Calculated properties

1. tetragonal Zr3Ag2 (space group I4/mmm): r2SCAN average Bader volume of Zr 20.4 Å³, average Bader volume of Ag 21.0 Å³
2. Ho5Co4Si14 (space group P21/c): r2SCAN average Bader volume of Ho 15.0 Å³, average Bader volume of Co 13.3 Å³, average Bader volume of Si 17.0 Å³
3. cubic Ba2BiSbO6 (space group Pn-3): r2SCAN average Bader volume of Ba 23.5 Å³, average Bader volume of Bi 16.0 Å³, average Bader volume of Sb 8.9 Å³, average Bader volume of O 14.3 Å³
4. Ag2BiScSe4 (space group P2/m): r2SCAN average Bader volume of Ag 19.8 Å³, average Bader volume of Bi 22.7 Å³, average Bader volume of Sc 11.3 Å³, average Bader volume of Se 28.6 Å³
5. orthorhombic SrCo5P3 (space group Cmcm): r2SCAN average Bader volume of Sr 16.3 Å³, average Bader volume of Co 11.1 Å³, average Bader volume of P 15.3 Å³
6. rhombohedral MnWF6 (space group R-3): r2SCAN+U average Bader volume of Mn 10.0 Å³, average Bader volume of W 11.3 Å³, average Bader volume of F 15.5 Å³
7. orthorhombic Na4P3 (space group Cmcm): r2SCAN average Bader volume of Na 10.2 Å³, average Bader volume of P 37.1 Å³
8. orthorhombic Y2Pt5Ga4 (space group Fmmm): r2SCAN average Bader volume of Y 16.1 Å³, average Bader volume of Pt 22.9 Å³, average Bader volume of Ga 13.9 Å³
9. monoclinic Mn5VCl12 (space group C2/m): r2SCAN+U+rVV10 average Bader volume of Mn 11.2 Å³, average Bader volume of V 11.3 Å³, average Bader volume of Cl 28.3 Å³
10. K2Na3H5 (space group C2/m): r2SCAN average Bader volume of K 22.7 Å³, average Bader volume of Na 10.5 Å³, average Bader volume of H 19.2 Å³
11. orthorhombic WRuRhIr (space group Pmmm): r2SCAN average Bader volume of W 12.7 Å³, average Bader volume of Ru 13.8 Å³, average Bader volume of Rh 14.0 Å³, average Bader volume of Ir 16.2 Å³
12. tetragonal Ca2Ni4GaSn3 (space group P-4m2): r2SCAN average Bader volume of Ca 14.1 Å³, average Bader volume of Ni 17.5 Å³, average Bader volume of Ga 18.5 Å³, average Bader volume of Sn 24.1 Å³
13. cubic Cu6VWSe8 (space group F-43m): r2SCAN average Bader volume of Cu 14.6 Å³, average Bader volume of V 10.4 Å³, average Bader volume of W 15.5 Å³, average Bader volume of Se 30.1 Å³
14. cubic Mg6GaO8 (space group Fm-3m): r2SCAN average Bader volume of Mg 4.5 Å³, average Bader volume of Ga 6.7 Å³, average Bader volume of O 14.3 Å³
15. cubic ScNi4Ag (space group F-43m): r2SCAN average Bader volume of Sc 10.1 Å³, average Bader volume of Ni 12.7 Å³, average Bader volume of Ag 16.9 Å³
16. orthorhombic La12Ni5Sn (space group Immm): r2SCAN average Bader volume of La 29.5 Å³, average Bader volume of Ni 24.2 Å³, average Bader volume of Sn 46.5 Å³
17. triclinic CuZnP2O7 (space group P-1): r2SCAN+U average Bader volume of Cu 9.8 Å³, average Bader volume of Zn 10.2 Å³, average Bader volume of P 2.8 Å³, average Bader volume of O 13.9 Å³
18. monoclinic Pd6ZnAl3 (space group P21/m): r2SCAN average Bader volume of Pd 18.6 Å³, average Bader volume of Zn 11.2 Å³, average Bader volume of Al 6.6 Å³
19. Ra2OIF (space group C2/m): r2SCAN+rVV10 average Bader volume of Ra 31.6 Å³, average Bader volume of O 20.5 Å³, average Bader volume of I 54.2 Å³, average Bader volume of F 15.8 Å³
20. tetragonal Ca2NiIr3Sb4 (space group P-4m2): r2SCAN average Bader volume of Ca 14.4 Å³, average Bader volume of Ni 16.2 Å³, average Bader volume of Ir 25.8 Å³, average Bader volume of Sb 22.5 Å³
21. orthorhombic Gd3Ni2Rh2Si4 (space group Immm): r2SCAN average Bader volume of Gd 17.0 Å³, average Bader volume of Ni 17.9 Å³, average Bader volume of Rh 18.7 Å³, average Bader volume of Si 17.0 Å³
22. EuSi(PO4)2 (space group C2/m): r2SCAN average Bader volume of Eu 19.0 Å³, average Bader volume of Si 2.4 Å³, average Bader volume of P 2.7 Å³, average Bader volume of O 14.1 Å³
23. CrSnSe3 (space group R-3): r2SCAN+rVV10 average Bader volume of Cr 11.3 Å³, average Bader volume of Sn 21.6 Å³, average Bader volume of Se 28.8 Å³
24. tetragonal NdMg12 (space group I4/mmm): r2SCAN average Bader volume of Nd 28.6 Å³, average Bader volume of Mg 16.5 Å³
25. tetragonal Ti3MnCo2 (space group P4/mmm): r2SCAN average Bader volume of Ti 9.8 Å³, average Bader volume of Mn 16.1 Å³, average Bader volume of Co 16.6 Å³
26. triclinic C6H18FeHgN4S5Sb2 (space group P-1): r2SCAN+rVV10 average Bader volume of S 30.3 Å³
27. monoclinic C23H19N3S2 (space group C2): r2SCAN+rVV10 average Bader volume of C 10.1 Å³, average Bader volume of H 6.5 Å³, average Bader volume of N 15.2 Å³, average Bader volume of S 25.7 Å³
28. Cs2Co2PtSe4 (space group Fmmm): r2SCAN+rVV10 average Bader volume of Cs 35.4 Å³, average Bader volume of Co 14.6 Å³, average Bader volume of Pt 23.6 Å³, average Bader volume of Se 29.4 Å³
29. tetragonal NaBiCd2O4 (space group I-4m2): r2SCAN average Bader volume of Na 7.5 Å³, average Bader volume of Bi 17.4 Å³, average Bader volume of Cd 14.5 Å³, average Bader volume of O 13.7 Å³
30. NaTl2VCl6 (space group C2/m): r2SCAN+U+rVV10 average Bader volume of Na 8.7 Å³, average Bader volume of Tl 33.2 Å³, average Bader volume of V 9.2 Å³, average Bader volume of Cl 30.2 Å³
31. Ta2VC2 (space group R-3m): r2SCAN average Bader volume of Ta 14.7 Å³, average Bader volume of V 7.9 Å³, average Bader volume of C 11.0 Å³
32. LaRhGa2Si (space group Imm2): r2SCAN average Bader volume of La 21.4 Å³, average Bader volume of Rh 20.8 Å³, average Bader volume of Ga 16.5 Å³, average Bader volume of Si 17.7 Å³